Calculated properties

r2SCAN on r2SCAN+rVV10 geometries predicts that a slab model of the orthorhombic Pca21 ZrO₂ (100) surface (free-standing, 6 cation layers) (polar axis c, with 1 HCl taken up on each face per 26 Å² cell) (remark: not checked against measurements; sensitive to the arrangement of H) has a magnitude of the vacuum potential step across the slab of 0.00 eV.
r2SCAN on r2SCAN+rVV10 geometries predicts that an M-phase (P21/c) HfO₂ (111) film with 2 layers of metal ions and vacuum on both sides (with 4 H2O taken up on each face per 49 Å² cell) (remark: not checked against measurements; sensitive to the arrangement of H) has a magnitude of the vacuum potential step across the slab of 0.01 eV.
HSE06 on r2SCAN+rVV10 geometries gives a slab model of the orthorhombic Pca21 Hf₀.₅Zr₀.₅O₂ (010) surface (free-standing, 6 cation layers) (polar axis c, Hf and Zr in alternate planes, with 1 HF taken up on each face per 27 Å² cell) (remark: not checked against measurements; sensitive to the arrangement of H) a magnitude of the vacuum potential step across the slab of 0.00 eV and a shift in bulk-based ionization potential from the bare-slab value (averaged over both surfaces) of 0.65 eV.